Calculations on an N atom (bonded to 2 C and Hf, and to Zn of the surface) of intact adsorbed Hf(NMe2)4 on clean amorphous InGaZnO4 surface (0.86 nm⁻² coverage) with r2SCAN on r2SCAN+rVV10 geometries (remark: one small patch, and a learned potential made the glass; partly dissociated, with a bond stretched by over 18%) yield an atoms-in-molecules (AIM) charge on N in the ground state of -1.27 e, an atoms-in-molecules (AIM) charge on N with the core vacancy present and its charge counted of -1.21 e and a core-hole-induced increase in the adsorbate's Bader electron count (overestimates CT) of 0.28. Calculations on the gas-phase dissociative ionization e⁻ + Ga(vinyl)3 → Ga(vinyl)2 + C2H3⁺ + 2 e⁻ with r2SCAN-D4//ωB97X-D3(BJ) (remark: not checked against measurements) yield a 0 K thermochemical limit for the reaction of 12.14 eV. Calculations on Al(Me-amd) adsorbed on Ru(10-15) (Me-amd: N,N'-dimethylacetamidinate) with rev-vdW-DF2 yield a d(C–C) in the adsorbate of 1.50 Å. Calculations on the gas-phase reaction Hdmap → CH3C(CH2)OH + HN(CH3)2 (Hdmap: 1-dimethylamino-2-propanol) with RPBE//PBE0-D3(BJ) (remark: not checked against measurements) yield an enthalpy change for the reaction at 298 K of 16.1 kJ mol⁻¹. With LAK on r2SCAN geometries, we obtain for an O atom (bonded to 1 Ga and 2 Zn at 1.82 to 1.97 Å) (the higher in coupling of 2 such) in a-Ga-Zn-O (cation ratio Ga:Zn = 1:5) (sample 1, generated by quenching, no defect introduced) (remark: such values missed their lab check; a learned potential made the glass) a ¹⁷O quadrupolar coupling constant C_Q of 4.93 MHz. With r2SCAN+rVV10, we obtain for the etch step (*C)3SiH + CH3(g) → (*C)3Si• + CH4(g) (CH3• taking H) on H-terminated 4H-SiC(0001) (one H per surface Si atom) (0.98 nm² supercell) (remark: on the hexagonally stacked one of this polytype's two terraces) a slab valence band maximum (VBM) including surface states, relative to vacuum, before reaction of -6.13 eV, a slab conduction band minimum (CBM) including surface states, relative to vacuum, before reaction of -3.29 eV and a change in surface-normal dipole per cell at the TS vs. the pre-reaction surface (outward positive) of 0.05 e Å. With r2SCAN, we obtain for an O atom (bonded to 3 In and 1 Zn; 2.43 Å from the defect) at an O vacancy holding two H (charge +2; as one H on metal and a hydroxyl; the missing O was bonded to 2 In and 2 Zn; nearest metals Zn at 2.0 Å, In at 2.1 Å, In at 2.6 Å, Zn at 3.0 Å and Zn at 3.0 Å) in a-In-Zn-O (cation ratio In:Zn = 1:2) (remark: not checked against measurements; a learned potential made the glass; without the cell's charged background, about 0.2 eV higher per unit of positive charge; with the core hole its sign may differ) an initial-state O 1s core-level binding energy shift relative to the O average in the defect-free film of 0.44 eV and a ΔEB(O 1s, initial state) with respect to the same site in the defect-free cell of 0.45 eV. With HSE06 ΔSCF on r2SCAN+rVV10 geometries, we obtain for a Zr atom (in a molecule with no bond to the surface; bonded to 4 N) of intact adsorbed Zr(NMe2)4 on amorphous SiO2 surface at a coverage of 4.1 Si-CH3 groups per nm² (0.69 nm⁻² coverage) (remark: not checked against measurements; one small patch, and a learned potential made the glass; less sure for a transition metal in a compound) a core-level Zr 3d5/2 binding-energy shift (relative to Zr bonded to 4 N in gaseous Zr(NMe2)4) of -0.67 eV. Calculations on an In atom (bonded to 5 O at 2.07 to 2.31 Å) in amorphous In-Ga-Zn-O (In:Ga:Zn = 2:1:1) (sample 2, generated by quenching, no defect introduced) with LAK on r2SCAN geometries (remark: such values missed their lab check, which had only other elements; a learned potential made the glass) yield a ¹¹⁵In quadrupolar coupling constant C_Q of 212 MHz. With scalar-relativistic ωB97M-V, we obtain for an isolated pair of neutral Sb and Tl atoms (lowest electronic state found, relative to the separate atoms) (remark: not checked against measurements) a pair potential V(r) at r = 0.9 Å of 561.4 eV, a pair potential V(r) at r = 1 Å of 357.3 eV and a pair potential V(r) at r = 1.1 Å of 227.8 eV. With r2SCAN + defect scattering theory, we obtain for a substitutional B impurity at the Al site (B_{Al}) in cubic RuAl in Pm-3m (remark: not checked against measurements) a dilute-limit defect resistivity per at.% of 3.98 μΩ cm per at.%. With HSE06 ΔSCF, we obtain for a Si atom (bonded to 4 O at 1.57 to 1.68 Å; 0.6 Å into the amorphous SiO2 from the interface) in a stack of amorphous-SiO2/β-Ga2O3(010) stack (remark: atoms' shifts narrowly missed their lab check; one small model of the interface; the frozen core made Si's shifts 12% too large in test molecules) a Si 2p XPS peak shift towards higher binding energy from the average position inside the amorphous SiO2 of -0.30 eV. Calculations on an O vacancy near the interface of amorphous Al2O3 on β-Ga2O3(-201) (3.4 Å into the amorphous Al2O3 from interface 2, at a site bonded to 3 Al, Fermi level at the VBM of β-Ga2O3, against O2 molecules) with HSE06 (remark: one site in one model; a nearby site is lower; a lower state of another sort isn't counted; a lower structure may be missing; not checked against measurements) yield a defect formation energy in charge state +2 of -1.79 eV. With LAK on r2SCAN geometries, we obtain for an O atom (neighbours Ga at 1.85 Å (which has 4 O), Ga at 1.92 Å (4 O), Ga at 1.95 Å (4 O); 3.16 Å from the defect) at an O vacancy (charge +1; the missing O was bonded to 1 In and 2 Ga; nearest metals Ga at 1.9 Å, In at 2.2 Å, Ga at 2.4 Å, Ga at 3.4 Å and Ga at 3.7 Å) in amorphous In-Ga oxide (In:Ga = 1:5) (remark: a learned potential made the glass; this form is never the stable one in HSE06) a s-orbital spin population in the atom's PAW sphere of 0.005 electrons and a np↑ − np↓ within the atomic PAW sphere of 0.035 electrons. Calculations on Si substituting for Mo at the coincidence interface of tetragonal MoSi2(110) with Ru(0001) (one antisite defect in every 1.24 nm², 7:19 surface cells coincident, 4.2° twist, Ru lattice strained by 1.6% and 1.3%) with RPBE (remark: the same calculation in r2SCAN missed its lab check; an idealized interface, with no sites tried inside the Ru; a lower structure may exist; a lower, rearranged form isn't counted; the conductor would break within itself first) yield a Rice-Wang change in the work of separation per antisite atom, antisite on the Ru fracture surface (negative if embrittling) of -1.02 eV. Calculations on a surface Co atom (bonded to 7 Si, and to Zr of the adsorbate; 0.6 Å below the adsorbate-free surface's top heavy atom; one of 3 alike) beside intact adsorbed Zr(NMe2)4 on Si-terminated bare CoSi2(111) surface (outermost trilayer Si-Co-Si) (0.91 nm⁻² coverage) with r2SCAN+rVV10 yield a shortest Co-Si bond distance of 2.26 Å, a longest Co–Si bond length of 2.33 Å and a Co–Zr bond length to the adsorbate of 3.26 Å.